DFT results

Crystal; Symmetry; System; Theory; Remark; Result; experimental value
ScCo6InN2; P4/mmm; -3% biaxial strain in the (001) plane; RPBE; -; "density of states within about 0.2 eV of the Fermi level 0.637 states/eV per atom; spin polarisation near the Fermi level -23.12 %; largest spin moment on one atom 0.849 μB"; -
B2NP; Imm2; -; HSE06 hybrid DFT; -; calculated smallest direct gap 0.435 eV; -
K2TaBiO6; Fm-3m; on the lattice of K2TaNbO6; DFT (PBEsol); -; calculated smallest direct gap 1.439 eV; -
SnSSe; R3m; -; PBE+D3(BJ); -; "density of states within about 0.2 eV of the Fermi level 0.324 states/eV per atom; mean Fermi velocity 5.602 10⁵ m/s"; -
W3AlC2; P63/mmc; +2.25% biaxial strain in the (0001) plane, other dimensions held; DFT-LDA; -; "mean distance to the nearest neighbour 2.235 Å; shortest distance from W to its first shell of neighbours 2.096 Å; longest distance from W to its first shell of neighbours 2.190 Å"; -
Zr6CoGa2; P-62m; -; DFT (PBE); -; formation energy -0.4 eV per atom; -
In2ScAlO6; P4/mmm; -; DFT (PBE); -; formation energy -1.8 eV per atom; -
4H-gallium(II) selenide; -; -; PBE+D3(BJ); doubtful; mean electronic relative permittivity 7.899; GaSe (phase not stated): electronic permittivity 7 (single crystal, optical dielectric constant)